Computed values

According to ωB97M-V/SMD//B3LYP-D4, breaking of the tantalum-oxygen (Ta-O) bond of the Ta₂O₅ model cluster TaO(OH)₂-OTaO(OH)₂ by ethanedioic acid in water (1 M etchant, 3 more waters treated explicitly, bond from the metal to the incoming group forms first) (remark: this method missed its lab check; includes the metal's uptake of water; the metal may hold too few waters; forms with a further bridge, which can be much lower, were left out) has a relative Gibbs energy of the pre-reactive complex (25 °C, separated reactants as zero) of -81.2 kJ mol⁻¹, a relative Gibbs energy of TS1 (Ta-O formation, 25 °C, separated reactants taken as zero) of -79.0 kJ mol⁻¹, a relative Gibbs energy of intermediate 1 (bond intact, new group other than H2O on the metal center, 25 °C, separated reactants = 0) of -116.4 kJ mol⁻¹, a Gibbs free energy of TS2 (Ta–O bond formation) relative to the separated reactants at 25 °C of -82.9 kJ mol⁻¹, a relative free energy of the bond-intact second intermediate bearing a new non-aqua ligand on the metal (25 °C, sum of isolated reactants set to zero) of -153.8 kJ mol⁻¹ and a ΔG‡ of TS3 (step with 2 H transfers) with respect to the separated reactants at 25 °C of -93.9 kJ mol⁻¹.
At the r²SCAN with semicore states level, an O atom (bonded to 3 In at 2.04 to 2.10 Å) in amorphous indium gallium oxide with an atomic In:Ga ratio of 1:1 (defect-free quenched configuration #7) (remark: such values missed their lab check; a learned potential made the glass) shows a ¹⁷O quadrupolar coupling constant C_Q of 5.00 MHz.
At the r2SCAN level, a single interstitial Ni atom in a-In₂O₃ (q = -1, ensemble mean over amorphous models, lowest-energy site in each) (remark: a learned potential made the glass; charge or spin leaves the guest in some cells) shows an atoms-in-molecules (AIM) charge on Ni of 0.67 e and a total magnetisation of 1 μ_B.
According to transition-state theory with Eckart tunneling on ωB97M-V//ωB97X-D3(BJ), the gas-phase protolysis WH2Cp2 + CH3C(O)OH → WH2(CH3C(O)O)Cp + CpH (remark: this method missed its lab check on rates) has a log10(k_∞/cm³ molecule⁻¹ s⁻¹) at 100 °C of -35.8, a log10(k_∞/cm³ molecule⁻¹ s⁻¹) at 200 °C of -31.4, a log10(k_∞/cm³ molecule⁻¹ s⁻¹) at 300 °C of -28.5 and a log10(k_∞/cm³ molecule⁻¹ s⁻¹) at 400 °C of -26.5.